PBEsol gives a (101̄0) thin film of Y₃PSe₂ (slab thickness ca. 14 Å, Miller indices {211} in the underlying cubic lattice, La substitution at the outermost Y positions) a D(E) averaged from about 0.2 eV below to about 0.2 eV above EF of 0.433 states/eV per atom.